Simulation summary

Ba2CrO5 [C2/m] by r²SCAN -> hole effective mass along [010] 1.5 m₀, hole mass 9° off the c-axis 8.8 m₀
Li6BiP [R-3m] by r²SCAN -> effective hole mass parallel to the ab plane 0.24 m₀, c-axis hole effective mass 1.9 m₀
Zn2TiON2 [Cmc21] by r²SCAN -> a-axis hole effective mass 0.97 m₀, c-axis hole effective mass 1.6 m₀, hole effective mass along [010] 7.0 m₀
Nd2(C2O4)3·6H2O [P-1] by r2SCAN+rVV10 -> a-axis hole effective mass 1.5 m₀
CaAgScSe3 [P21/m] by r²SCAN -> hole effective mass along [010] 0.22 m₀, hole band mass in a direction inclined at 5° to [100] 1.1 m₀, hole effective mass at 5° from the normal to the ab plane 2.4 m₀
CsPb(BF4)Cl2 [P-4m2] by r²SCAN -> effective hole mass parallel to the ab plane 0.43 m₀, c-axis hole effective mass 23 m₀
C26H28O4 [P-1] by r2SCAN+rVV10 -> hole effective mass at 4° from [011] 1.4 m₀, hole band mass in a direction inclined at 12° to [100] 26 m₀, hole effective mass at 24° from [01−1] 35 m₀
Ca2GaRuO6 [P21/c] by r²SCAN -> hole effective mass at 7° from the normal to the ab plane 1.9 m₀, hole effective mass along [010] 2.4 m₀, hole band mass in a direction inclined at 7° to [100] 2.9 m₀
VSe2 [Cmce] by r2SCAN+rVV10 -> c-axis hole effective mass 1.5 m₀, a-axis hole effective mass 1.7 m₀, hole effective mass along [010] 2.2 m₀
GdErO2Se [P3m1] by r²SCAN -> effective hole mass parallel to the ab plane 0.58 m₀, c-axis hole effective mass 4.5 m₀
KTl3U2Te6 [C2/m] by r2SCAN+rVV10 -> hole effective mass along [010] 0.90 m₀, hole mass 3° off the c-axis 4.6 m₀, hole effective mass at 3° from the normal to the bc plane 37 m₀
C10H12Br2O4 [P21/c] by r2SCAN+rVV10 -> hole effective mass along [010] 11 m₀, c-axis hole effective mass 20 m₀
RbKMnO4 [Pnma] by r2SCAN+U -> hole effective mass along [010] 3.0 m₀, c-axis hole effective mass 12 m₀, a-axis hole effective mass 15 m₀
Ba3SnP4 [Pnma] by r2SCAN+rVV10 -> hole effective mass along [010] 0.24 m₀, a-axis hole effective mass 0.91 m₀, c-axis hole effective mass 2.1 m₀
RaFeO3 [R3m] by r2SCAN+U -> effective hole mass parallel to the ab plane 15 m₀, c-axis hole effective mass 41 m₀
Ca4Mn3O3(BO3)3(CO3) [P63] by r2SCAN+U -> effective hole mass parallel to the ab plane 20 m₀, c-axis hole effective mass 2.2 m₀
CoZrBr6 [C2/c] by r2SCAN+U+rVV10 -> a-axis hole effective mass 2.6 m₀, hole effective mass along [010] 3.1 m₀, c-axis hole effective mass 17 m₀
Li4NiTiO6 [C2] by r2SCAN+U -> hole effective mass at 9° from [101] 1.4 m₀, hole effective mass along [010] 2.5 m₀, hole effective mass at 10° from [10−1] 10 m₀
LiAl(CN2)2 [Pbcn] by r²SCAN -> hole effective mass along [010] 1.8 m₀, a-axis hole effective mass 2.7 m₀, c-axis hole effective mass 3.4 m₀
Ag2CdSiSe3S [Cm] by r2SCAN+rVV10 -> hole band mass in a direction inclined at 5° to [100] 0.47 m₀, hole effective mass along [010] 0.87 m₀, hole effective mass at 5° from the normal to the ab plane 8.1 m₀
Fe5Si3O12 [Cc] by r2SCAN+U -> hole effective mass along [010] 18 m₀, a-axis hole effective mass 35 m₀
MgInGaO4 [Imma] by r²SCAN -> c-axis hole effective mass 1.1 m₀, hole effective mass along [010] 2.6 m₀, a-axis hole effective mass 3.2 m₀
TlBeSbCl6 [P3] by r2SCAN+rVV10 -> effective hole mass parallel to the ab plane 7.7 m₀, c-axis hole effective mass 4.2 m₀
Rb2HoTmS4 [P2/m] by r2SCAN+rVV10 -> hole effective mass along [010] 0.62 m₀, a-axis hole effective mass 0.62 m₀, hole effective mass perpendicular to the ab plane 4.5 m₀